Computed values

free-standing hexagonal BN monolayer with one N atom replaced by CO was studied in HSE06, where its charge state with the lowest formation energy at midgap E_F equals 0.00 e, its stable charge state, max. equals 1 e and its lowest accessible stable charge state q equals -1 e.
the adjacent V_W + H_ads pair (substitutional vanadium plus adatom) in freestanding 1L-WSe2 (2H) was studied in r²SCAN+rVV10, where its charge state with the lowest formation energy at midgap E_F equals 0.00 e.
a lone Au adatom on free-standing Cairo-pentagonal monolayer PdSe2 was studied in HSE06, where its charge state with the lowest formation energy at midgap E_F equals 0.00 e, its stable charge state, max. equals 1 e and its lowest accessible stable charge state q equals -1 e.
Within rev-vdW-DF2, Nb substituting for W in free-standing monolayer 2H-WS2 is found to have a charge state with the lowest formation energy at midgap E_F of -1 e.
Within dielectric-dependent range-separated hybrid r²SCAN, a lone H adatom on free-standing Cairo-pentagonal monolayer PdS2 is found to have a charge state with the lowest formation energy at midgap E_F of 0.00 e, a stable charge state, max. of 1 e and a lowest accessible stable charge state q of -1 e.
Mo interstitial inside the layer of free-standing monolayer 2H-MoS2 was studied in rev-vdW-DF2, where its charge state with the lowest formation energy at midgap E_F equals 0.00 e.
Within rev-vdW-DF2, Au atom adsorbed on the surface of a freestanding 1T-ZrS2 monolayer is found to have a charge state with the lowest formation energy at midgap E_F of 1 e.
Within r²SCAN+rVV10, selenium substituting for sulfur in a free-standing 2H Janus MoSSe single layer is found to have a charge state with the lowest formation energy at midgap E_F of 0.00 e.
Within HSE06, S adsorbed on free-standing single-layer 2H-MoSe2 is found to have a charge state with the lowest formation energy at midgap E_F of 0.00 e and a lone stable charge state of 0.00 e.
Within HSE06, a pair of neighboring O vacancies in the same atomic plane of a freestanding SnO monolayer (remark: a further charge may be stable) is found to have a charge state with the lowest formation energy at midgap E_F of 0.00 e, a stable charge state, max. of 2 e and a lowest accessible stable charge state q of -2 e.
Zr_Cl in free-standing monolayer β-ZrNCl was studied in HSE06 (remark: a further charge may be stable), where its charge state with the lowest formation energy at midgap E_F equals 2 e, its stable charge state, max. equals 2 e and its lowest accessible stable charge state q equals 0.00 e.
Within HSE06, (O2)_S in free-standing monolayer GaS is found to have a charge state with the lowest formation energy at midgap E_F of 0.00 e and a lone stable charge state of 0.00 e.
Within HSE06, nitrogen adatom on free-standing single-layer phosphorene is found to have a charge state with the lowest formation energy at midgap E_F of 0.00 e, a stable charge state, max. of 1 e and a lowest accessible stable charge state q of -1 e.
Within r²SCAN+rVV10, Nb substituting for Mo in free-standing monolayer 2H-MoTe2 is found to have a charge state with the lowest formation energy at midgap E_F of -1 e.
Within dielectric-dependent range-separated hybrid r²SCAN, a vacancy of Sb in free-standing monolayer antimonene (buckled honeycomb) is found to have a charge state with the lowest formation energy at midgap E_F of 0.00 e, a stable charge state, max. of 1 e and a lowest accessible stable charge state q of -1 e.
interstitial C inside the layer in free-standing monolayer 1T-HfS2 was studied in HSE06 (remark: a further charge may be stable), where its charge state with the lowest formation energy at midgap E_F equals 0.00 e, its stable charge state, max. equals 2 e and its lowest accessible stable charge state q equals 0.00 e.